Computed values

Q: What does DFT (r2SCAN) give for ErAgPb [P-62m] (remark: 4f moments left out)?
A: The net magnetization is 0.00 μ_B/atom.

Task: estimate the r2SCAN+rVV10 result for Ag₈Hg₁₆In₇MoSe₃₂ [P1].
Answer: net magnetization 0.00 μ_B/atom

Q: What does DFT-PBEsol give for Sm3Co2Ge3 [Cmcm] (remark: 4f moments left out)?
A: The net magnetization is 0.00 μ_B/atom.

Task: estimate the DFT (LDA) result for Mg₂Ag₆Ga [P4₂/mnm].
Answer: net magnetization 0.00 μ_B/atom